compound  space group  functional  volume per atom [Å³/atom]
rhombohedral Mn2TiRuO6  No. 146  hybrid DFT (HSE06)  10.9